Q: What does rev-vdW-DF2//r2SCAN+rVV10 give for the reaction CH3* → CH2* + H* (decomposition of an adsorbed fragment; the group's H moves to a surface C atom that is two bonds from its site) at two neighbouring top atoms (C-CH3 and bare C) on otherwise H-covered (000-1) surface of 4H-SiC (periodic surface cell, 0.98 nm²) (remark: r2SCAN+rVV10 missed its lab check on barriers)?
A: The reaction barrier is 1.21 eV and the barrier for the reverse reaction is 1.35 eV.

Q: What does r2SCAN+rVV10 give for polar orthorhombic (Pca21) ZrO2 with Y on 3.12% of the cation sites and Nb on 3.12% of the cation sites (no applied stress, one SQS realization with cell contents Zr30YNbO64) (remark: not checked against measurements)?
A: The VRH bulk modulus is 207 GPa and the modulus of rigidity (Hill average) is 107 GPa.

Q: What does rev-vdW-DF2 give for the reaction 34 TiAl(s) + Ti(C6H6)2(g) → 17 TiAl2(s) + 6 TiH2(s) + 12 TiC(s) (remark: this method missed its lab check, putting depositions too far uphill)?
A: The electronic energy change of the reaction, ΔE is -26.85 eV, the reaction free energy at 200 °C with each gas at 1 bar is -25.67 eV, the reaction free energy at 300 °C with each gas at 1 bar is -25.19 eV and the reaction free energy at 400 °C with each gas at 1 bar is -24.73 eV.

Task: estimate the transition-state theory on ωB97M-V//r2SCAN+rVV10 result for tricarbonyl(trimethylenemethane)ruthenium adsorbed on amorphous Al2O3 with 7.2 F per nm² (1.11 nm² cell, gas at 10 Pa) (remark: not checked against measurements; one patch of a glass that a learned potential made; the slab has a lower form).
Answer: lg θeq for molecular adsorption at 250 °C, with no reactions considered -4.6

Task: estimate the ωB97M(2) with measured sublimation enthalpies and rev-vdW-DF2's formation energy of the solid result for the reaction 3 Al(CH3CH(CH2)CH3)3(g) + 1/2 [Cu(iPr-amd)]2(g) → CuAl2(s) + Al(CH3CH(CH2)CH3)2(iPr-amd)(g) + 7 CH3C(CH2)CH3(g) + 7/2 H2(g) (iPr-amd: N,N'-diisopropylacetamidinate) (remark: the same calculation in ωB97M-V missed its lab check).
Answer: reaction enthalpy at 298 K 2.55 eV

Task: estimate the r2SCAN ΔSCF on r2SCAN+rVV10 geometries result for a C atom (in C8H11O2Si; bonded to H and 2 C; one of 5 alike) of the adsorbed product of the step N-H* + SiPh(OMe)3 → N-SiPh(OMe)2* + MeOH on β-Si3N4(0001) termination carrying 6.0 NH2 + 6.0 NH per nm² (adsorbed at an areal density of 0.67/nm²) (remark: not checked against measurements; the product may have lower forms).
Answer: core-level C 1s binding-energy shift (relative to C bonded to H and 2 C in gaseous SiPh(OMe)3, 1.39 and 1.40 Å from its heavy neighbours) -1.07 eV, initial-state part of the C 1s shift (relative to C bonded to H and 2 C in gaseous SiPh(OMe)3, 1.39 and 1.40 Å from its heavy neighbours) -0.24 eV and final-state (screening) part of the C 1s shift (relative to C bonded to H and 2 C in gaseous SiPh(OMe)3, 1.39 and 1.40 Å from its heavy neighbours) -0.83 eV

Task: estimate the transition-state theory on rev-vdW-DF2//r2SCAN+rVV10 result for the reaction Ru(PhEt)(Et-chd·H)* + H2 → RuH(PhEt)* + Et-chd·H2 on methylated amorphous SiO2 (a model of SiOCH), with 2.8 Si-CH3 and 1.4 OH per nm², carrying the product of O-H* + Ru(PhEt)(Et-chd) → O-Ru(PhEt)(Et-chd·H)* (10 Pa gas pressure, 1.45 nm² cell) (remark: not checked against measurements; a higher saddle may lie on the way; a lower path may exist; an unconfirmed saddle; its electronic state is in doubt; one patch of a glass that a learned potential made; the slab may have a lower form; with estimated vibrations).
Answer: lg(k/s⁻¹) for the reaction starting from the adsorbed state, 250 °C -3.9

Task: estimate the r2SCAN+rVV10 result for the band of the Mo-Cl stretch of Cl bonded to Mo (mixed with the skeletal bend at Mo bonded to Cl, two O and Si; one mode per cell) at the reacting site after the step Si-H* + MoO2Cl2 → Si-MoO2Cl* + HCl on dimerized 2×1 (100) surface of Si0.5Ge0.5 with one hydrogen atom chemisorbed on each dimer atom (supercell cross-section 1.2 nm²) (remark: one random arrangement of the alloy; the product may have lower forms).
Answer: harmonic frequency ω 429 cm⁻¹ and harmonic wavenumber ν̃ of the deuterated analogue (D instead of H) 429 cm⁻¹